We ran DFT-r2SCAN on zinc-blende ZnSe (F-43m) (+1.12% shear strain between [110] and [001]) and found that its E(ε) − E(0) is 0.363 meV/atom and its tangential stress is 0.457 GPa. We ran vdW-DF-cx on tetragonal Ba$_{4}$PBiO (No. 107) (applied [100]–[001] shear of +0.75%) and found that its E(ε) − E(0) is 0.093 meV/atom and its tangential stress is 0.116 GPa. When orthorhombic Lu$_{3}$LaO$_{6}$ (No. 31) (+1% isotropic strain within the (100) plane) is calculated with DFT-PBEsol, the E(ε) − E(0) is 2.174 meV/atom and the half-trace of the in-plane stress tensor (compression negative) is 2.720 GPa. When tetragonal CdRb$_{2}$F$_{4}$ (No. 139) (+0.8% isotropic strain within the (001) plane) is calculated with DFT (LDA), the E(ε) − E(0) is 0.715 meV/atom and the half-trace of the in-plane stress tensor (compression negative) is 0.781 GPa. When tetragonal Ga$_{2}$CuLiSe$_{4}$ (No. 82) (under uniaxial strain of +0.75% in the [110] direction) is calculated with DFT-PBEsol, the E(ε) − E(0) is 0.242 meV/atom and the uniaxial normal stress (compression negative) is 0.468 GPa. We ran PET-OMat-S (machine-learned potential) on monoclinic Li$_{3}$NaB$_{2}$F$_{10}$ (No. 12) (+1% isotropic strain within the (001) plane) and found that its E(ε) − E(0) is 0.599 meV/atom and its half-trace of the in-plane stress tensor (compression negative) is 0.813 GPa. When GaN (gallium mononitride) (-2% isotropic strain within the (10$\bar{1}$0) plane) is calculated with Tersoff (force field), the E(ε) − E(0) is 10.72 meV/atom and the half-trace of the in-plane stress tensor (compression negative) is -7.683 GPa. When Li2TlAlSe4 (I-4) (-3% biaxial strain in the (001) plane, other dimensions held) is calculated with MS2, the E(ε) − E(0) is 11.94 meV/atom and the half-trace of the in-plane stress tensor (compression negative) is -2.660 GPa. When Na3Ag3Sb2 (R-3m) (+2% uniaxial strain along [0001], other dimensions held) is calculated with DFT-r2SCAN, the E(ε) − E(0) is 1.426 meV/atom and the uniaxial normal stress (compression negative) is 0.860 GPa. We ran DFT (LDA) on KSrRhF6 (P312) (+1% biaxial strain in the (11-20) plane) and found that its E(ε) − E(0) is 0.569 meV/atom and its half-trace of the in-plane stress tensor (compression negative) is 0.563 GPa. When Mg3BN3 (P63/mmc) (-3% biaxial strain in the (0001) plane, other dimensions held) is calculated with PET-OMat-S (machine-learned potential), the E(ε) − E(0) is 18.03 meV/atom and the half-trace of the in-plane stress tensor (compression negative) is -8.185 GPa. When SiO2 (P6322) (+3.38% shear strain between [11-20] and [1-100]) is calculated with non-SCC DFTB (tight binding), the E(ε) − E(0) is 2.031 meV/atom and the tangential stress is 1.368 GPa. We ran PET-OMat-S (machine-learned potential) on B20 RuGe (P213) (-1% uniaxial strain along [001]) and found that its E(ε) − E(0) is 0.541 meV/atom and its uniaxial normal stress (compression negative) is -1.261 GPa. We ran LAK on wurtzite magnesium telluride (uniaxial [11$\bar{2}$0] strain of -3%, laterally clamped) and found that its E(ε) − E(0) is 5.872 meV/atom and its uniaxial normal stress (compression negative) is -1.839 GPa. When rhombohedral Zn$_{4}$HgSTe$_{4}$ (No. 160) (under uniaxial strain of +0.5% in the [1$\bar{1}$00] direction) is calculated with Stillinger-Weber (force field), the E(ε) − E(0) is 0.123 meV/atom and the uniaxial normal stress (compression negative) is 0.281 GPa. We ran DFT-PBEsol on tetragonal Sn$_{2}$CaS$_{3}$ (No. 139) (under uniaxial strain of +0.5% in the [100] direction) and found that its E(ε) − E(0) is 0.136 meV/atom and its uniaxial normal stress (compression negative) is 0.373 GPa. When Sr3SSe2 (P-3m1) (-0.5% uniaxial strain along [1-100]) is calculated with DFT-r2SCAN, the E(ε) − E(0) is 0.161 meV/atom and the uniaxial normal stress (compression negative) is -0.347 GPa. When tetragonal AlB$_{4}$N$_{5}$ (No. 119) (under uniaxial strain of -1% in the [110] direction) is calculated with GFN1-xTB (tight binding), the E(ε) − E(0) is 0.994 meV/atom and the uniaxial normal stress (compression negative) is -4.593 GPa. We ran PET-MAD-S 1.6+D3(BJ) (machine-learned potential) on triclinic SeS (selenium monosulfide) (No. 1) (+3% isotropic strain within the (010) plane) (remark: doubtful: it relaxed to a cell whose proportions differ from the given one's by over 8%) and found that its E(ε) − E(0) is 6.917 meV/atom and its half-trace of the in-plane stress tensor (compression negative) is 1.360 GPa. When monoclinic In$_{4}$BAs$_{2}$PSb$_{2}$ (No. 8) (-0.8% isotropic strain within the (001) plane) is calculated with DFT-PBEsol, the E(ε) − E(0) is 1.089 meV/atom and the half-trace of the in-plane stress tensor (compression negative) is -0.832 GPa. We ran DFT-PBEsol on scheelite-type zirconium orthogermanate ((001)-plane biaxial strain: +1.5%, cell clamped out of plane) and found that its E(ε) − E(0) is 8.191 meV/atom and its half-trace of the in-plane stress tensor (compression negative) is 8.142 GPa. When orthorhombic Si$_{2}$CGe (No. 25) (under uniaxial strain of -2.25% in the [010] direction) is calculated with optPBE-vdW (remark: doubtful), the E(ε) − E(0) is 4.761 meV/atom. We ran DFT-PBEsol on kesterite copper zinc tin selenide (No. 82) (uniaxial [001] strain of -3%, laterally clamped) and found that its E(ε) − E(0) is 5.706 meV/atom and its uniaxial normal stress (compression negative) is -2.735 GPa. When rhombohedral Al$_{4}$GaPSb$_{4}$ (No. 160) ((0001)-plane biaxial strain: +3%, cell clamped out of plane) is calculated with DFT-r2SCAN, the E(ε) − E(0) is 21.05 meV/atom and the half-trace of the in-plane stress tensor (compression negative) is 3.828 GPa.